{"compound": "In-Ga-Zn oxide (amorphous, 1:3:2 metal atomic ratio)", "system": "Ga atom (bonded to 4 O; 3.12 Å from the defect) at an O vacancy holding two H (charge +2; as one H on metal and a hydroxyl; the missing O was bonded to 1 Ga and 3 Zn; nearest metals Zn at 1.8 Å, Zn at 1.9 Å, Ga at 2.2 Å, Zn at 2.9 Å and Ga at 3.3 Å)", "method": "LAK on r2SCAN geometries", "remark": "such values missed their lab check; a learned potential made the glass", "quadrupole coupling C_Q of ⁷¹Ga [MHz]": 11.2}
{"compound": "Sc-doped polar orthorhombic HfO₂ (Pca2₁) with Sc on 6.25% of cation sites and charge-compensating vacancies on 1.56% of O sites", "system": "lattice-matched to the polar phase's (001) plane under +2% biaxial strain, own minimum-energy orientation, cation disorder from a single Hf₃₀Sc₂O₆₃ SQS", "method": "DFT-PBEsol", "remark": "not checked against measurements", "calculated band gap (counting any defect levels) [eV]": 3.58}
{"compound": "Rh(CH₂CHCH₂)₃* + H* → Rh(CH₂CHCH₂)₂* + CH₃CHCH₂* step on the (100) surface of Rh", "method": "harmonic transition-state theory on RPBE//rev-vdW-DF2", "remark": "the saddle is only one stage's, and another may be higher; the barrier may be far too high, as the path may not begin at the reactant's lowest pose; the path may not begin at the reactant's pose; DFT didn't follow the whole path; the saddle is mainly another motion than the bond's breaking", "log10 of the backward rate constant in s⁻¹ (300 °C, per site at unit coverages)": -1.9}
{"compound": "O vacancy in the vicinity of the a-HfO₂/a-La₂O₃ interface", "system": "z = 4.9 Å into a-La₂O₃ (z = 0 at interface 1), bonding neighbors: 4 La", "method": "DFT-HSE06", "remark": "one site in one model; the defect moves or rebonds away from this site; not converged with the cell's size; a lower structure may be missing; this method missed its lab check; includes rebonding", "vertical level above valence band of amorphous La2O3 (charge +2 to +1) [eV]": 4.59, "vertical level above valence band of amorphous La2O3 (charge +1 to +2) [eV]": 2.32, "mass-weighted displacement ΔQ between the charge states (+2/+1) [amu^½ Å]": 15.9}
{"compound": "zinc-blende boron nitride", "system": "substitutional Co on the B site, charge +1, spin 1/2, about Cs symmetry, nucleus: N with 4 B at 1.54 to 1.57 Å, 3.96 Å from the atom with the most spin", "method": "r2SCAN on HSE06 geometries", "quadrupole coupling eQVzz/h of ¹⁴N [MHz]": -0.30, "net spin on the atom (in its Voronoi cell) [electrons]": 0.018}
{"compound": "perovskite-type CaTiO₃ in which neodymium replaces 2 of the calcium atoms and aluminum replaces 2 of the titanium atoms in 8 formula units", "system": "one special quasirandom structure relaxed to zero stress, space group Pm, pseudocubic a ≤ b ≤ c", "method": "DFT-PBEsol", "remark": "the same calculation in PBEsol on the r2SCAN+rVV10 structure missed its lab check", "optical permittivity along a": 5.70, "optical permittivity along b": 5.60, "optical permittivity along c": 5.66}
{"compound": "3C-silicon carbide", "space_group": "F4̄3m", "system": "substitutional Co on the Si site, 1 × 10²⁰ cm⁻³ neutral defects, each with 1 unpaired spin, at 300 K within the RTA", "method": "r2SCAN + T-matrix and Boltzmann transport", "remark": "this method missed its lab check; leaves out scattering by the defect's spin or reorientation; rough, as its spin state depends on the k-points; rough, as a distortion around the defect is nearly unstable", "phonon frequency (below which 50% of the heat is carried) [THz]": 9.3, "phonon mean free path (below which 50% of the heat is carried) [nm]": 37}
{"compound": "zero-bias MIM junction of FE Hf₀.₅Zr₀.₅O₂(001) (Pca2_1) with Mo(110) on both sides", "system": "8 cation planes thick, ordered alloy, bcc Mo strained to fit the film, abrupt single-domain model, polarization counted from cubic fluorite, with Mo in place of all the outermost cations and 1 O added for each outermost cation at its top interface, at the top electrode", "method": "RPBE on r2SCAN+rVV10 geometries", "remark": "the same calculation in r2SCAN+rVV10 missed its lab check; sensitive to spin; includes any change in the interface's bonding", "change in the electron barrier on polarization switching (pointing away from the electrode minus toward it) [eV]": 0.33}
{"compound": "InSb (F-43m) with Zn on 6.25% of the In sites (9.0×10²⁰ cm⁻³)", "system": "periodic array of neutral dopants, at the undoped r2SCAN+rVV10 lattice, no spin-orbit coupling", "method": "LAK on r2SCAN geometries", "remark": "not checked against measurements", "Fermi level below the valence band edge (undoped host with as many holes in jellium) [eV]": 0.303}
{"compound": "α-Ga₂O₃:Zr (R-3c) with Zr_Ga on 6.25% of Ga sites, 2.6×10²¹ cm⁻³", "system": "without spin-orbit coupling, periodic arrangement of neutral dopant atoms, undoped bulk r2SCAN cell dimensions", "method": "HSE06 on r2SCAN geometries", "remark": "this method missed its lab check", "optical effective mass of the electrons [m_e]": 0.621, "unscreened plasma energy [eV]": 2.40}
{"compound": "OsAl", "space_group": "Pm-3m", "system": "K on Al's site", "method": "DFT-r2SCAN", "remark": "not checked against measurements", "solution energy (against bulk K and bulk Al) [eV]": 8.89}
{"compound": "In-Ga-Zn oxide (amorphous, 10:1:1 metal atomic ratio)", "system": "O atom (bonded to 2 In and 1 Ga; 3.09 Å from the defect) at an O vacancy holding one H (charge -1; as H on metal; the missing O was bonded to 3 In and 1 Ga; nearest metals In at 1.8 Å, Ga at 1.9 Å, In at 2.4 Å, In at 2.8 Å and In at 3.4 Å)", "method": "DFT-r2SCAN", "remark": "not checked against measurements; a learned potential made the glass; it may ionize in a larger cell; metals trap two of the electrons, and in HSE06 such forms are almost never as stable as charge +1; without the cell's charged background, about 0.2 eV higher per unit of positive charge; with the core hole its sign may differ", "initial-state O 1s binding-energy shift (relative to its element's mean in the defect-free film) [eV]": -0.21, "initial-state O 1s binding-energy shift (relative to the same atom without the defect) [eV]": -0.24}
{"compound": "V_O with added S near the a-SiO₂/a-InGaZnO₄ interface", "system": "depth in a-InGaZnO₄ = 0.8 Å, relative to interface 1", "method": "TASK", "remark": "one site in one model; shallow levels aren't counted; the passivant doesn't stay bonded at the defect; includes a wider rearrangement of the stack; a more oxidized form may be more stable; its depth differs with its charge", "stable charge with the Fermi level at the VBM of amorphous InGaZnO4 [e]": 6}
{"compound": "dinickel silicide", "space_group": "Pnma", "system": "substitutional Ta on the Ni site, most stable of the symmetry-inequivalent sites, chemical-potential limits from the pure elements or the onset of spontaneous vacancies, other compounds neglected", "method": "DFT-r2SCAN", "remark": "not checked against measurements", "solution energy (Ni-rich, Ta from bulk Ta) [eV]": 1.17, "solution energy (Si-rich, Ta from bulk Ta) [eV]": 0.38}
{"compound": "C dangling bond (backed by three Si, a C adatom over a second-layer C) with added F near the interface of nitrided SiO2 on the polar faces of 4H-SiC", "system": "0.4 Å into nitrided a-SiO₂ from interface 1 (Si-face 4H-SiC(0001)/SiO₂)", "method": "DFT-HSE06", "remark": "one site in one model; the site was built around H, so may be tight; a lower structure may be missing; not checked against measurements", "passivation reaction energy (negative if exothermic) exchanging atoms with F2 molecules (Fermi level at mid-gap of 4H-SiC) [eV]": -3.24, "passivation reaction energy (negative if exothermic) from HF, releasing 1/2 H2 (Fermi level at mid-gap of 4H-SiC) [eV]": -0.34}
{"compound": "clean InAs(110)", "system": "reaction NH3 → NH2* + H* (dissociative adsorption), surface cell area 1.57 nm²", "method": "r2SCAN+rVV10", "zero-point correction to the activation barrier (from the adsorbed state) [eV]": -0.23, "zero-point correction to the transition-state energy (relative to the separated reactants) [eV]": -0.12, "zero-point correction to the adsorption energy before reaction [eV]": 0.11, "zero-point correction to the reaction energy (from the separated reactants to the product) [eV]": -0.08}
{"compound": "In on Hf's site near the interface of amorphous HfO2 on amorphous InGaZn4O7", "system": "1.1 Å into the amorphous HfO2 from interface 2, at a site bonded to 6 O", "method": "DFT-r2SCAN", "remark": "one site in one model; a metastable level in HSE06; involves a charge at which the stack's own anions bond to each other; the same calculation in HSE06 missed its lab check", "transition level above valence band of amorphous InGaZn4O7 (+1/0) [eV]": 0.55}
{"compound": "zinc-blende GaP", "space_group": "F-43m", "system": "Si on Ga's site next to interstitial H, charge +1, spin 1/2, about C3v symmetry, nucleus: Si with 1 H at 1.63 Å and 3 P at 2.24 Å, part of the defect, 3.25 Å from the atom with the most spin", "method": "DD-PBE0 on HSE06 geometries", "remark": "this charge is never the stable one", "net spin on the atom (in its Voronoi cell) [electrons]": 0.209}
{"compound": "the gas-phase dissociative electron attachment e⁻ + AsMe2(NEt2) → AsMe2⁻ + NEt2", "method": "r2SCAN-D4//ωB97X-D3(BJ)", "remark": "not checked against measurements", "thermochemical threshold energy at 0 K [eV]": 1.52}
{"compound": "hydroxylated wurtzite ZnO(0001) (5.6 bridging OH/nm²)", "system": "Cl atom (in Cl2Ga; bonded to Ga, and to Zn of the surface) of the adsorbed product of the step O-H* + GaCl3 → O-GaCl2* + HCl, surface coverage 0.92 nm⁻²", "method": "r2SCAN+rVV10", "remark": "the slab has an unscreened polarization field; the product may have lower forms", "bond length Cl-Ga [Å]": 2.29, "bond length Cl-Zn (to the surface) [Å]": 2.47, "height above the adsorbate-free surface's top heavy atom [Å]": 1.0}
{"compound": "sinoite (disilicon dinitride oxide)", "system": "F-F pair (F_O–F_O), charge -1, spin 1/2, about Cs symmetry, nucleus: Si with 1 O at 1.64 Å and 3 N at 1.72 to 1.73 Å, 3.03 Å from the atom with the most spin, mean of 2 alike", "method": "DD-PBE0 on HSE06 geometries", "remark": "this charge is never the stable one", "net spin on the atom (in its Voronoi cell) [electrons]": 0.009}
{"compound": "amorphous In-Zn-O with In:Zn = 1:5", "system": "Zn atom (bonded to 4 O; 3.29 Å from the defect) at an O vacancy holding one H (charge +1; as H on metal; the missing O was bonded to 1 In and 3 Zn; nearest metals Zn at 2.1 Å, Zn at 2.2 Å, Zn at 2.4 Å, In at 2.4 Å and Zn at 3.1 Å)", "method": "HSE06 on r2SCAN geometries", "remark": "such values missed their lab check; a learned potential made the glass", "quadrupole coupling C_Q of ⁶⁷Zn [MHz]": 12.8}
{"compound": "B3 aluminum arsenide", "system": "Br in an interstitial position, minimum-energy geometry along the jump path", "method": "DFT-r2SCAN", "remark": "not checked against measurements", "relaxation volume (charge +1, Fermi level at the valence band top) [Å³]": 27.0, "relaxation volume (charge +1, Fermi level at the conduction band bottom) [Å³]": 23.8}
{"compound": "NH₂/NH-terminated β-Si₃N₄(0001) (6.0 NH₂ nm⁻², 6.0 NH nm⁻²)", "system": "band of the bend of NH bonded to two Si (2 modes per cell) at the reacting site before the step N-H* + SiHCl3 → N-SiHCl2* + HCl, 1.5 nm² supercell", "method": "r2SCAN+rVV10", "remark": "not checked against measurements", "infrared intensity (per cell, field normal to the surface) [km/mol]": 20}
{"compound": "amorphous In-Ga-O with In:Ga = 1:5", "system": "Ga atom (bonded to 4 O; to 5 O without the defect; 2.78 Å from the defect) at interstitial H (charge -1; as a hydroxyl; nearest metals Ga at 2.6 Å, In at 2.7 Å, Ga at 2.8 Å, Ga at 2.9 Å and Ga at 3.2 Å)", "method": "HSE06 on r2SCAN geometries", "remark": "such values missed their lab check; a learned potential made the glass; metals trap two of the electrons, and in HSE06 such forms are almost never as stable as charge +1; includes a lasting rearrangement of the glass", "quadrupole coupling C_Q of ⁷¹Ga [MHz]": 27.1}
{"compound": "zero-bias MIM junction of FE HfO₂(111) (Pca2_1) with Ru(0001) on both sides", "system": "6 cation planes thick, hcp Ru strained to fit the film, abrupt single-domain model, polarization counted from cubic fluorite, with 1/2 H added for each outermost cation at its top interface, at the bottom electrode", "method": "PBEsol on r2SCAN+rVV10 geometries", "remark": "the same calculation in r2SCAN+rVV10 missed its lab check; includes any change in the interface's bonding", "change in the electron barrier on polarization switching (pointing away from the electrode minus toward it) [eV]": -0.19}
{"compound": "hexagonal La2O3", "space_group": "P-3m1", "system": "Al on La's site next to N on O's site, in its lowest form at each charge", "method": "DFT-HSE06", "remark": "the supercell may bias an open shell's anisotropy; not checked against measurements", "transition level above the valence band top at a hydrostatic volume change of -1.5% (+2/-1) [eV]": 2.269, "transition level above the valence band top at a hydrostatic volume change of +1.5% (+2/-1) [eV]": 2.282, "transition level above the valence band top at -2% biaxial strain in the (001) plane (+2/-1) [eV]": 2.207, "transition level above the valence band top at +2% biaxial strain in the (001) plane (+2/-1) [eV]": 2.241, "transition level above the valence band top at -1% strain under uniaxial stress along [100] in the most favourable orientation (+2/-1) [eV]": 2.260, "transition level above the valence band top at +1% strain under uniaxial stress along [100] in the most favourable orientation (+2/-1) [eV]": 2.291}
{"compound": "polar o-phase (Pca21) ZrO₂ containing uncompensated O vacancies at a site concentration of 3.12%", "system": "lattice-matched to the (001) plane of the polar phase at -2% biaxial strain, in its own lowest-energy orientation, Zr₃₂O₆₂ supercell", "method": "DFT-r2SCAN", "remark": "not checked against measurements", "calculated band gap (counting any defect levels) [eV]": 1.56}
{"compound": "O vacancy defect near the interface of an amorphous SiO₂ film with a β-Ga₂O₃(2̄01) substrate", "system": "1.0 Å into the β-Ga2O3 from interface 1, at a site bonded to 3 Ga + 1 Si", "method": "HISS", "remark": "one site in one model; a metastable level in HSE06; not converged with the cell's size; the same calculation in HSE06 missed its lab check", "transition level above valence band of β-Ga2O3 (+2/+1) [eV]": 4.69}
{"compound": "In-Ga-Zn oxide (amorphous, 2:1:3 metal atomic ratio)", "system": "O atom (neighbours Zn at 1.99 Å (which has 4 O), In at 2.15 Å (6 O), In at 2.19 Å (5 O), Zn at 2.23 Å (5 O)), pristine, quenched model 5, 1 eV broadening, energies calibrated against the measured ZnO peak", "method": "LAK with a full core hole on r2SCAN geometries", "remark": "not checked against measurements; a learned potential made the glass", "peak cross-section of the O K-edge absorption (1st of 3 peaks) [Mb]": 0.82, "peak cross-section of the O K-edge absorption (2nd of 3 peaks) [Mb]": 1.02, "peak cross-section of the O K-edge absorption (3rd of 3 peaks) [Mb]": 0.30}
{"compound": "TS1 (aqueous Si–N cleavage by H₂PO₄⁻, Si(CH₂SiH₃)(OH)₂-NHSiH₃ cluster model of SiCN)", "system": "3 further explicit waters, etchant at 1 mol/L, associative path; at this point: Si-O forms", "method": "B3LYP-D4/C-PCM", "Si-N distance (bond to the leaving group) [Å]": 1.865, "magnitude of the imaginary frequency [cm-1]": 53, "Si-O distance (forming bond) [Å]": 2.792, "angle between the forming bond and the bond to the leaving group [degrees]": 165}
{"compound": "gaseous GaMe(OMe)2", "system": "name: dimethoxo(methyl)gallium", "method": "G0W0@ωB97X-D3(BJ)//ωB97X-D3(BJ)", "remark": "not checked against measurements", "binding energy of occupied level 2 (counted from the highest, with levels of like energy grouped) [eV]": 10.4, "binding energy of occupied level 3 (counted from the highest, with levels of like energy grouped) [eV]": 10.7, "binding energy of occupied level 4 (counted from the highest, with levels of like energy grouped) [eV]": 12.4, "binding energy of occupied level 5 (counted from the highest, with levels of like energy grouped) [eV]": 14.3, "binding energy of occupied level 6 (counted from the highest, with levels of like energy grouped) [eV]": 14.4, "binding energy of occupied level 7 (counted from the highest, with levels of like energy grouped) [eV]": 14.5}